Calculations on W at a substitutional site (site 2 of 2) in 4H-germanium (1 out of 32) with WC yield a net μ$_{spin}$ per cell of 1.941 μB and a largest atomic spin magnetic moment of 1.112 μB.